According to DFT-r2SCAN, ZnYCa (#107) has an unscreened Drude plasma energy of 2.97 eV, a first (lowest) plasmon energy of 11.37 eV, a plasmonic FOM (−Re ε/Im ε) at 633 nm of 0.41, a solar energy absorption of an opaque layer of 39 %, a visible light transmittance of a 10 nm film of 36 % and a width of the hyperbolic region of 0.00 eV.